Calculated properties

Task: estimate the DD-PBE0 on HSE06 geometries result for the Hf–F complex (Hf_{Zr}–F_{O}) in m-zirconium oxide (charge 0, spin 1/2, on the O site with 3 Zr at a mean 2.09 Å, about C1 symmetry, nucleus: Zr with 7 O at 2.04 to 2.28 Å, 3.37 Å from the atom with the most spin) (remark: not checked against measurements).
Answer: quadrupole coupling eQVzz/h of ⁹¹Zr -21.0 MHz

Task: estimate the r2SCAN on HSE06 geometries result for the vacancy–Sc complex (V_{O}–Sc_{Hf}) in HfZrO₄ (hafnium zirconate) (Pc) (polar orthorhombic phase, Hf and Zr in alternate (001) planes, charge 0, spin 1/2, on the O site with 2 Hf and 1 Zr at a mean 2.11 Å, about C1 symmetry, nucleus: Zr with 6 O at 2.02 to 2.22 Å, with the most spin).
Answer: quadrupole coupling eQVzz/h of ⁹¹Zr -60.2 MHz and net spin on the atom (in its Voronoi cell) 0.244 electrons